Computed values

* Au2GeP3 (P2/c): r2SCAN shear modulus G 39 GPa, modulus of elasticity in tension 102 GPa
* Y7AmB16 (P6/mmm): r2SCAN shear modulus G 150 GPa, modulus of elasticity in tension 344 GPa